the reaction CH3* → CH2* + H* on Si-terminated Mo3Si(110) precovered with 7.4 CH3 per nm² (slab cell with a surface area of 1.35 nm²) was studied in harmonic transition-state theory on RPBE//rev-vdW-DF2 (remark: the layer has a lower arrangement that the search missed; the barrier may be too high, as the path starts above the reactants' lowest state), where its base-10 logarithm of the forward reaction rate constant in s⁻¹ at 200 °C equals 2.2, its base-10 logarithm of the forward reaction rate constant in s⁻¹ at 300 °C equals 4.1 and its base-10 logarithm of the forward reaction rate constant in s⁻¹ at 400 °C equals 5.5.
Within r2SCAN, a Ga atom (bonded to 5 O; 3.33 Å from the defect) at interstitial H (charge -1; as H on metal; nearest metals In at 1.7 Å, In at 3.0 Å, Ga at 3.1 Å, Ga at 3.3 Å and Ga at 3.6 Å) in amorphous oxide with a metal composition of In:Ga:Zn = 2:3:1 (remark: not checked against measurements; a learned potential made the glass; usually not the lowest form at this charge; without the cell's charged background, about 0.2 eV higher per unit of positive charge; with the core hole its sign may differ) is found to have an initial-state Ga 1s core-level shift (CLS) from the mean Ga binding energy in the defect-free film of -0.51 eV and a ΔEB(Ga 1s, initial state) with respect to the same site in the defect-free cell of -0.05 eV.
Within r2SCAN+rVV10, one Re atom on free-standing monolayer 1H-MoS2 with Re in place of one Mo (remark: not checked against measurements; assumes that the spin changes freely) is found to have an activation energy for penetration of the sheet from the site where it lands of 3.04 eV.
Nb substituting for Al in α-Al₂O₃ (N↑ − N↓ equivalent to 2 μB at q = 0 and 3 μB at q = -1) was studied in HISS (remark: such barriers missed their lab check, and real ones can be far lower), where its ΔEb for electron capture, q = 0 (classical, from potential energy curves along the configuration coordinate) equals 0.50 eV and its Marcus barrier for electron capture in charge state 0 equals 0.46 eV.